{"compound": "CH3CH2CH2C(a) → CH3CH2CHC(a) + H(a) on TiN(100)-N/Ti", "method": "RPBE//rev-vdW-DF2", "remark": "not checked against measurements", "reaction energy (each species adsorbed separately) [eV]": 0.50}
{"compound": "the reaction Ir(cod)* + O* → Ir(cyclo[CCH2CH2CHCHCH2CH2CH])* + OH* on Ir(211)", "system": "cod: 1,5-cyclooctadiene", "method": "rev-vdW-DF2", "remark": "this method puts whole depositions too far uphill", "reaction energy (each species adsorbed separately) [eV]": -0.34}